DFT results

Compound  Symmetry  System  Method  Substitution energy [eV]
monoclinic Ca2Ta2O7  C2/m  molybdenum at the tantalum position (Mo_Ta), 1 in 6  HSE06  3.67